First-principles data

B3LYP gives C6H8O2 (space group C2/c, #15) (at 2 GPa) a computed Eg of 3.72 eV.
DFT (r2SCAN) predicts that Hf2SiGe (space group Pmc2_1, #26) has a computed Eg of 0.00 eV.
vdW-DF2 predicts that MnNi10 (space group C2/m, #12) (+3.6% uniaxial strain along [010], other dimensions held) has a computed Eg of 0.00 eV.
DFT-PBEsol predicts that TaW4CrN6 (space group P-6m2, #187) has a computed Eg of 0.00 eV.
HSE06+D3(BJ) gives PbH3BrClF (space group Pnma) (on the lattice of SnH3BrClF) a computed Eg of 4.01 eV.
DD-RSH-CAM predicts that C22H14N2 (space group P21/c) (at 2 GPa) has a computed Eg of 3.41 eV.
HSEsol+SOC predicts that CaCu2Sn2 (space group I4/mmm, #139) has a computed Eg of 0.00 eV.
hybrid DFT (HSE06) gives Pt2Ge2TeSe (space group P2_1, #4) (+2% uniaxial strain along [010]) a computed Eg of 0.48 eV.